{"formula": "NdCo2B2", "sg": "I4/mmm", "case": "B migration by the vacancy mechanism, path: the easiest", "xc": "r2SCAN on a learned potential's paths", "diffusion barrier [eV]": 4.25}
{"formula": "zinc-blende indium phosphide", "case": "Cl hopping between interstitial positions, singly positive", "xc": "DFT (r2SCAN)", "energy barrier for three-dimensional migration [eV]": 1.12}
{"formula": "In2O3", "case": "Ru migration by the interstitial mechanism, bixbyite, charge +2", "xc": "hybrid DFT (HSE06)", "remark": "At the highest saddle the closed shell isn't the lowest electronic state; If the spin changes on the way, to 2 unpaired electrons, the barrier in r2SCAN could be as low as 2.16 eV; this method missed its lab check", "migration barrier in all three dimensions [eV]": 2.89}
{"formula": "zinc-blende boron arsenide", "case": "Ru hopping between interstitial positions, net charge 0, unpaired electrons: 2", "xc": "RPA+ on HSE06's orbitals", "remark": "this method missed its lab check", "migration barrier in all three dimensions [eV]": 2.08}